compound & space group & theory & reflectance (450 nm) [%] & reflectance (550 nm) [%] & reflectance (633 nm) [%] & reflectance (650 nm) [%] \\
\hline
Y5Sn3 & P63/mcm & r²SCAN & 45 & 48 & 50 & 50 \\
La2 Pd6 Si1 & Immm & r²SCAN & 44 & 47 & 50 & 51 \\
Ba2SrAl2Sn2 & Immm & r²SCAN & 46 & 44 & 44 & 44 \\
Ba2 Bi1 & I4/mmm & r2SCAN+rVV10 & 38 & 40 & 37 & 36 \\
C2 Hf3 Sn1 & P6_3/mmc & r²SCAN & 47 & 49 & 53 & 54 \\
Sc3Cu8 & C2/m & r²SCAN & 44 & 49 & 54 & 55 \\
Rh2 Si3 Y2 & Cmcm & r²SCAN & 45 & 44 & 53 & 55 \\
Be12 Pt1 & I4/mmm & r²SCAN & 43 & 43 & 46 & 47 \\
B2 F8 In3 & R-3m & r²SCAN & 28 & 20 & 18 & 18 \\
Au1 Pt3 Zn2 & P4/mmm & r²SCAN & 54 & 61 & 62 & 62 \\
Cr1 Ir4 V3 & Cmmm & r²SCAN & 62 & 61 & 60 & 59 \\
FeAu3 & P4/mmm & r²SCAN & 50 & 68 & 72 & 71 \\
Mg1 Rh4 Sb3 Sr2 & P-4m2 & r²SCAN & 47 & 55 & 52 & 52 \\
Al3 Cu1 La1 & I4mm & r²SCAN & 56 & 58 & 58 & 59 \\
Au1 O2 Y2 & I4/mmm & r²SCAN & 19 & 9 & 46 & 47 \\
Sc2NiPd & P4/mmm & r²SCAN & 31 & 38 & 46 & 48 \\